the gas-phase reaction MoCp2 + Si(NH2)4 → MoH(NHSi(NH2)3)Cp2 (second reactant: a molecular model of an amino group; surface modeled: silicon nitride) was studied in transition-state theory with Eckart tunneling on PW6B95-D3(BJ)//ωB97X-D3(BJ) (remark: not checked against measurements; needs a change of spin, so may be far slower), where its decadic logarithm of the infinite-pressure rate coefficient in cm³ s⁻¹ molecule⁻¹ for the singlet route at 100 °C equals -22.6, its decadic logarithm of the infinite-pressure rate coefficient in cm³ s⁻¹ molecule⁻¹ for the singlet route at 200 °C equals -21.3, its decadic logarithm of the infinite-pressure rate coefficient in cm³ s⁻¹ molecule⁻¹ for the singlet route at 300 °C equals -20.3 and its decadic logarithm of the infinite-pressure rate coefficient in cm³ s⁻¹ molecule⁻¹ for the singlet route at 400 °C equals -19.6.
Within PBE0-D3(BJ) on r2SCAN+rVV10 geometries, the reaction Si-N + HF → Si-F + H-N of one molecule with one Si-N bond in Si52N56H16 model of Si-rich a-SiN:H with 13% hydrogen content (at one 1.75 Å bond picked as typical, with the attacked Si bonded to 1 H and 3 N, and the leaving N to 3 Si at angles of 108° and 125° to the bond) (remark: not checked against measurements; the glass is a bond-switching model) is found to have an encounter complex energy relative to the infinitely separated molecule and glass of -0.46 eV.
rutile TiO2 with 1 Ga for Ti and 1 Sb for Ti in 8 formula units (lowest arrangement found, stress-free, space group Imm2, the ideal rutile cell's axes a ≤ b) was studied in r2SCAN+rVV10 (remark: not checked against measurements), where its lattice parameter a equals 4.594 Å, its b lattice parameter equals 4.594 Å, its c-axis lattice constant equals 2.975 Å, its V_cell/Z equals 31.40 Å³ and its largest departure of a unit-cell angle from 90° equals 0.2 °.
A Be atom occupying an Al lattice site in L12 scandium trialuminide was studied in RPBE (remark: not checked against measurements), where its lowest eigenvalue of the elastic dipole tensor (positive for lattice expansion) equals -3.3 eV, its P2, elastic dipole tensor eigenvalue with P1 ≤ P2 ≤ P3 (positive for expansion) equals -3.3 eV and its maximum eigenvalue of the elastic dipole tensor Pij (positive = expansive) equals -3.0 eV.
Within LAK, OsZrSi [Pnma, orthorhombic] (r2SCAN structure, axes b < a < c) (remark: its Fermi surface is small, so slight doping could change this greatly; it has a gap, or nearly one, in some functional, so may be no metal) is found to have a (ρ₀λ)_a, constant mean free path of 295 ×10⁻¹⁶ Ω m², a b-axis ρ₀λ figure of merit in the constant-mean-free-path approximation of 312 ×10⁻¹⁶ Ω m², a ρλ along the c axis at constant λ of 186 ×10⁻¹⁶ Ω m² and a resistivity scaling figure of merit ρλ (constant-λ approximation, from orientation-averaged σ) of 251 ×10⁻¹⁶ Ω m².
Within r2SCAN+rVV10, the reaction Si-H* + SiCl4 → Si-SiCl3* + HCl (ligand exchange on a hydrogen-ended surface) on 2×1-reconstructed Si(100) with each dimer atom terminated by one H (1.18 nm² cell) is found to have a ZPE contribution to the surface reaction barrier Ea, referenced to the adsorbed reactant of -0.07 eV, a ZPE correction to the transition state energy, referenced to the separated reactants of -0.06 eV, a zero-point energy correction to the adsorption energy before reaction of 0.01 eV and a ZPE correction to the reaction energy, separated reactants → separated products of -0.05 eV.
The reaction SiH4(g) → SiH3* + H* (dissociative adsorption; SiH3 goes to the P atom and H to the In atom) at two top atoms that surface each other across a trough (bare In and bare P) on clean (110) InP (1.47 nm² cell) was studied in rev-vdW-DF2//r2SCAN+rVV10 (remark: r2SCAN+rVV10 missed its lab check on barriers), where its ΔE‡ relative to the adsorbed reactants equals 0.44 eV, its transition state energy ETS referenced to the non-interacting reactants equals 0.12 eV, its barrier ΔE‡ to the back reaction equals 0.39 eV and its overall barrier height, max(Ej − Ei) over all states i and later states j equals 0.44 eV.
Within HSE06 hybrid DFT, a vacancy on the Ga sublattice next to an Al atom occupying a Ga lattice site in gallium mononitride (charge 0, spin 3/2, about Cs symmetry, nucleus: Al with 4 N at 1.87 to 1.91 Å, part of the defect, 4.7 Å from the atom with the most spin) is found to have a quadrupole coupling constant CQ(²⁷Al) of 3.08 MHz, a quadrupolar asymmetry parameter ηQ of 0.57, a spin density integrated over the atom's Voronoi cell of -0.001 electrons, a net s-electron spin within the atom's projector augmented-wave sphere of -0.002 electrons, a p-orbital spin population in the atom's PAW sphere of -0.003 electrons and a d-orbital spin population in the atom's PAW sphere of 0.003 electrons.